Within r2SCAN+rVV10, the anatase polymorph of TiO2 with 2 In and 1 Mo incorporated substitutionally at Ti sites for every 16 formula units (stress-free C2 structure, lowest-energy arrangement identified) (remark: not checked against measurements) is found to have a CN_eff(In) of 5.9, a Δr_max(In) from the ideal site of 0.02 Å, a ⟨Mo–X⟩ bond length of 1.884 Å, a smallest nearest-neighbor distance around Mo of 1.846 Å, a CN_eff(Mo) of 5.5 and a Δr_max(Mo) from the ideal site of 0.00 Å.